First-principles data

r2SCAN gives the (11-24) surface of ordered W0.5Mo1.5N3 (P6_3/mcm, #193) a WF of 4.56 eV. r2SCAN+rVV10 gives the (001) surface of Sr6Ge5N2 (Pmmn, #59) a WF of 1.89 eV. r2SCAN predicts that the (221) surface of NiCu3 intermetallic (Pm-3m, #221) (NM calculation) has a WF of 4.64 eV. r2SCAN predicts that the (101) surface of Si11As7 (P2/m, #10) has a WF of 5.00 eV. r2SCAN gives the (110) surface of TiTa5Re4 intermetallic (P4/mmm, #123) a WF of 4.72 eV. r2SCAN predicts that the (111) surface of protactinium ruthenium boride PaRu3B (Pm-3m, #221) has a WF of 4.64 eV. r2SCAN predicts that the (231) surface of PtAu4 (I4/m) has a WF of 5.24 eV. PBEsol gives the (02-21) surface of V3W intermetallic (R-3m, #166) a WF of 4.88 eV.